Computed values

Compound	Case	Theory	Remark	Result
AlMe2Cl adsorbed on α-quartz SiO2(0001) with 9.7 F per nm²	molecularly adsorbed at 0.70 per nm²	RPBE-D3//r²SCAN+rVV10	not checked against measurements; at best metastable, as a reacted form is lower in r2SCAN+rVV10	E(adsorbate/surface) − E(surface) − ½E([AlMe2Cl]2) 0.21 eV
clean GaN (10-10) facet	reaction AlCH3(g) → AlCH3* (adsorption of a growth species), 1.32 nm² supercell	r²SCAN+rVV10	not checked against measurements	Ead (< 0 for a bound adsorbate) -3.38 eV
AlCl3 adsorbed on silicon (100)-(2×1) with one NH2 and one H on every dimer, the NH2 groups lined up on the same side of the row	molecularly adsorbed at 0.85 per nm²	r²SCAN+rVV10	not checked against measurements	adsorption energy relative to ½ Al2Cl6 -1.39 eV